| Formula | Symmetry | Functional | Remark | net magnetization [μB per atom] |
|---|---|---|---|---|
| FeIr<sub>2</sub>Cd<sub>3</sub> | P4/mmm | LDA | not the ground state | 0.46 |
| CrCoNi<sub>2</sub> | P4/mmm | r2SCAN | - | 0.97 |